Computed values

When tetragonal N1 Nb1 Zr1 (P4/nmm) is calculated with r2SCAN, from the Fermi surface, the mean plasma frequency is 4.85 eV. We ran r2SCAN, from the Fermi surface on tetragonal Ba5 I4 Si1 (I4/m) and found that its mean plasma frequency is 2.75 eV. When orthorhombic Hf2 Mg1 N3 (Pnma) is calculated with r2SCAN, from the Fermi surface, the mean plasma frequency is 4.89 eV. We ran r2SCAN, from the Fermi surface on Y4RuCd (F-43m) and found that its mean plasma frequency is 0.98 eV. When tetragonal Mg1 Os5 V4 (P4/mmm) is calculated with r2SCAN, from the Fermi surface, the mean plasma frequency is 3.80 eV. We ran r2SCAN, from the Fermi surface on OsIr3 (Pm-3m) and found that its mean plasma frequency is 9.44 eV. We ran r2SCAN, from the Fermi surface on rhombohedral Mg1 Ni4 Sc3 (R-3m) and found that its mean plasma frequency is 5.47 eV. We ran r2SCAN, from the Fermi surface on cubic Ba4 O3 (Pm-3m) and found that its mean plasma frequency is 2.84 eV. We ran r2SCAN, from the Fermi surface on tetragonal Au2 Nb3 (I4/mmm) and found that its mean plasma frequency is 4.22 eV. We ran r2SCAN, from the Fermi surface on orthorhombic Ga1 Pd1 Y1 (Pnma) and found that its mean plasma frequency is 3.78 eV. When monoclinic TaS<sub>3</sub> (P2<sub>1</sub>/m) is calculated with r2SCAN+rVV10, from the Fermi surface, the mean plasma frequency is 2.08 eV. When W3Mo (Fm-3m) is calculated with r2SCAN, from the Fermi surface, the mean plasma frequency is 7.19 eV.